Simulation summary

We ran r²SCAN+rVV10 on wurtzite AlN containing 27.1 at.% scandium relative to total cations (stress-free, one quasi-random Al35Sc13N48 cell) and found that its mass density is 3.369 g cm⁻³, its ω_eff,⊥ of the polar phonons (⊥ c) is 624 cm^-1 and its effective IR-active phonon frequency for E ∥ c is 516 cm^-1. We ran LAK on r²SCAN geometries on an O atom (bonded to 3 In and 1 Zn; 3.98 Å from the defect) at interstitial H (charge +1; as a hydroxyl; nearest metals Ga at 2.5 Å, Ga at 2.6 Å, In at 2.6 Å, Ga at 2.9 Å and Zn at 3.1 Å) in InGaZnO4 in the amorphous phase (remark: such values missed their lab check; a learned potential made the glass) and found that its ¹⁷O quadrupolar coupling constant C_Q is -1.95 MHz. When solid Ga(dmap)2(Me) (molecular crystal, space group P-1, 2 formula units per primitive cell) is calculated with rev-vdW-DF2 (remark: this method missed its lab check on differences between like compounds), the ZPE(gas) − ZPE(crystal) is -3.5 kJ/mol. We ran rev-vdW-DF2 on pseudomorphic Ta/Fe(100) (remark: the same calculation in r2SCAN+rVV10 missed its lab check on wetting) and found that its ΔE per atom for adding monolayer 1 from unstrained bulk metal (< 0 for wetting) is 0.02 eV, its formation energy per atom of monolayer 2 relative to the unstrained bulk metal is 0.08 eV, its formation energy per atom of monolayer 3 relative to the unstrained bulk metal is 0.18 eV, its areal energy cost of depositing the first monolayer from the bulk metal (negative if favorable) is 0.03 J/m^2, its average energy per atom to desorb the whole first monolayer as free atoms is 8.24 eV and its energy per atom for the first ML to go subsurface, under the outermost substrate layer is 0.03 eV. When a substitutional Ni impurity at a lattice site 4.6 Å beneath the (110) surface of Ta is calculated with rev-vdW-DF2 (remark: this method missed its lab check on pure metals), the energy of substituting an atom from ferromagnetic solid nickel for tantalum, with the removed atom going to solid tantalum is -0.04 eV. We ran harmonic transition-state theory on r²SCAN+rVV10//rev-vdW-DF2 on the reaction Al(N(CH3)2)2F* → Al(N(CH3)2)2* + F* on Al-terminated γ-TiAl(110) (remark: the same calculation in rev-vdW-DF2 missed its lab check on barriers; the slab's lower magnetic state isn't used) and found that its log10 k_fwd (s⁻¹) at 200 °C is 5.0, its log10 k_fwd (s⁻¹) at 300 °C is 6.5, its log10 k_fwd (s⁻¹) at 400 °C is 7.5, its log10 of the backward rate constant in site⁻¹ s⁻¹ at 300 °C and unit coverages is 10.9 and its log10 of the reactive uptake coefficient per gas-surface collision at T = 300 °C is 0.0. We ran rev-vdW-DF2 on Al(CH3)2 adsorbed on Al-terminated θ-CuAl2(001) precovered with 2.2 acac per nm² (1.83 nm² cell, acac: acetylacetonate) (remark: the surface itself rearranges; the layer has a lower arrangement that the search missed) and found that its net Bader charge of the adsorbate is 0.60 e, its ΔΦ (after minus before adsorption) is -0.31 eV and its largest harmonic frequency of the adsorbed species is 2998 cm^-1. When the etch step (*N)2SiF2 + HF(g) → (*N)SiF3 + *NH (HF breaking the Si-N back bond; once the site has reacted with 1 HF) on NH2/NH-terminated a-Si3N4 (4.3 NH2 nm⁻², 4.3 NH nm⁻²) (at the Si that starts bonded to F at 1.59, F at 1.61, N at 1.73 and N at 1.75 Å, whose 1.73 Å bond breaks, 1.16 nm² cell) is calculated with HSE06-D3(BJ)//r²SCAN+rVV10 with a CCSD(T) cluster correction (remark: not checked against measurements; one patch of a glass that a learned potential made; one site of one small amorphous model; the surface is metastable, as it has a lower form), the energy of adsorption before reaction (negative = favourable) is -0.35 eV.